Task: estimate the HSEsol result for tetragonal calcium tungsten oxide.
Answer: static dielectric constant κ 10.5
Measurements on CaWO4 (I41/a) find a static permittivity of 10 (ceramic, microwave frequency).

Task: estimate the BLYP result for α-trilithium borate.
Answer: static dielectric constant κ 7.5
Experiment gives Li3BO3 (P21/c) a static permittivity of 5 (ceramic, microwave frequency, sintered at 600 C).

Task: estimate the r²SCAN+D4 result for rutile zinc difluoride (P4<sub>2</sub>/mnm).
Answer: static dielectric constant κ 7.5

Q: What does HSE06+D3 give for gadolinium orthoaluminate perovskite?
A: The static dielectric constant κ is 17.6.
Measurements on it find a static permittivity of 19.5 (orthorhombic, microwave frequencies).